Computed values

r2SCAN with half a core hole run on amorphous mixed oxide of indium, gallium and zinc in the atomic proportions 1:1:4, O atom (of a hydroxyl; neighbours Ga at 1.90 Å (which has 4 O), Zn at 2.04 Å (4 O); H at 0.981 Å; 0.98 Å from the defect) at interstitial H (charge +1; as a hydroxyl; nearest metals Ga at 2.4 Å, Zn at 2.6 Å, In at 2.6 Å, Ga at 3.1 Å and Ga at 3.5 Å) (remark: such values missed their lab check; a learned potential made the glass) finished: O K-edge XANES onset shift (same atom, with defect minus without) = 2.32 eV, shift of the intensity-weighted mean energy of the O K-edge absorption vs. the same atom with the defect absent = 1.39 eV
LAK with a full core hole on r2SCAN geometries run on Ga₂O₃ in the amorphous phase, O atom (of a hydroxyl; neighbours Ga at 1.89 Å (which has 4 O), Ga at 1.99 Å (5 O); H at 0.985 Å; 0.98 Å from the defect) at interstitial H (charge +1; as a hydroxyl; nearest metals Ga at 2.4 Å, Ga at 2.5 Å, Ga at 2.8 Å, Ga at 3.3 Å and Ga at 3.3 Å) (remark: such values missed their lab check; a learned potential made the glass; includes a lasting rearrangement of the glass) finished: O K-edge XANES onset shift (same atom, with defect minus without) = 1.95 eV, shift of the intensity-weighted mean energy of the O K-edge absorption vs. the same atom with the defect absent = 0.85 eV
r2SCAN with a full core hole run on reduced-density amorphous InGaZnO₄ (ρ = 5.53 g cm⁻³), O atom (neighbours Ga at 1.80 Å (which has 3 O), Zn at 2.20 Å (5 O), In at 2.22 Å (5 O), In at 2.40 Å (6 O); 2.51 Å from the defect) at an O vacancy (charge +2; the missing O was bonded to 2 In, 1 Ga and 1 Zn; nearest metals Ga at 2.2 Å, In at 2.3 Å, In at 2.6 Å, Zn at 3.7 Å and Zn at 3.7 Å) (remark: such values missed their lab check; a learned potential made the glass; includes a lasting rearrangement of the glass) finished: O K-edge XANES onset shift (same atom, with defect minus without) = -0.82 eV, shift of the intensity-weighted mean energy of the O K-edge absorption vs. the same atom with the defect absent = -0.18 eV
r2SCAN with half a core hole run on amorphous mixed oxide of indium, gallium and zinc in the atomic proportions 3:1:2, O atom (neighbours In at 2.05 Å (which has 5 O), In at 2.08 Å (5 O), In at 2.20 Å (6 O); 2.98 Å from the defect) at an O vacancy (charge +2; the missing O was bonded to 1 In, 1 Ga and 2 Zn; nearest metals Zn at 2.0 Å, Zn at 2.3 Å, In at 2.6 Å, Ga at 2.6 Å and In at 3.3 Å) (remark: such values missed their lab check; a learned potential made the glass) finished: O K-edge XANES onset shift (same atom, with defect minus without) = -0.49 eV, shift of the intensity-weighted mean energy of the O K-edge absorption vs. the same atom with the defect absent = -0.02 eV
r2SCAN with half a core hole run on amorphous mixed oxide of indium, gallium and zinc in the atomic proportions 1:3:2, O atom (neighbours Ga at 1.82 Å (which has 4 O), Ga at 1.87 Å (5 O), Zn at 2.01 Å (5 O); 3.31 Å from the defect) at an O vacancy (charge +2; the missing O was bonded to 1 In, 1 Ga and 1 Zn; nearest metals In at 2.4 Å, Zn at 2.4 Å, Ga at 3.2 Å, Ga at 3.3 Å and In at 3.4 Å) (remark: such values missed their lab check; a learned potential made the glass; includes a lasting rearrangement of the glass) finished: O K-edge XANES onset shift (same atom, with defect minus without) = -0.53 eV, shift of the intensity-weighted mean energy of the O K-edge absorption vs. the same atom with the defect absent = 0.14 eV
r2SCAN with a full core hole run on amorphous mixed oxide of indium, gallium and zinc in the atomic proportions 5:1:6, O atom (of a hydroxyl; neighbours Zn at 1.94 Å (which has 4 O), Zn at 2.22 Å (5 O), In at 2.26 Å (6 O); H at 0.991 Å; 0.99 Å from the defect) at interstitial H (charge +1; as a hydroxyl; nearest metals Zn at 2.2 Å, Zn at 2.3 Å, Zn at 2.4 Å, In at 2.8 Å and In at 2.9 Å) (remark: such values missed their lab check; a learned potential made the glass) finished: O K-edge XANES onset shift (same atom, with defect minus without) = 1.76 eV, shift of the intensity-weighted mean energy of the O K-edge absorption vs. the same atom with the defect absent = 0.78 eV
LAK with a full core hole on r2SCAN geometries run on amorphous In-Ga-Zn oxide (In:Ga:Zn = 2:1:1), O atom (neighbours Ga at 2.03 Å (which has 5 O), In at 2.03 Å (4 O), In at 2.14 Å (5 O), In at 2.39 Å (7 O); 2.75 Å from the defect) at an O vacancy (charge +2; the missing O was bonded to 3 In and 1 Zn; nearest metals In at 2.4 Å, Zn at 2.5 Å, In at 2.6 Å, In at 2.6 Å and In at 3.4 Å) (remark: such values missed their lab check; a learned potential made the glass) finished: O K-edge XANES onset shift (same atom, with defect minus without) = -0.21 eV, shift of the intensity-weighted mean energy of the O K-edge absorption vs. the same atom with the defect absent = -0.18 eV
r2SCAN with half a core hole run on amorphous mixed oxide of indium, gallium and zinc in the atomic proportions 1:3:6, O atom (of a hydroxyl; neighbours Zn at 1.94 Å (which has 4 O), Zn at 2.03 Å (5 O), Zn at 2.07 Å (4 O); H at 1.020 Å; 1.02 Å from the defect) at interstitial H (charge +1; as a hydroxyl; nearest metals Zn at 2.2 Å, Zn at 2.4 Å, Zn at 2.4 Å, Ga at 2.6 Å and Zn at 2.8 Å) (remark: such values missed their lab check; a learned potential made the glass; includes a lasting rearrangement of the glass) finished: O K-edge XANES onset shift (same atom, with defect minus without) = 2.31 eV, shift of the intensity-weighted mean energy of the O K-edge absorption vs. the same atom with the defect absent = 1.52 eV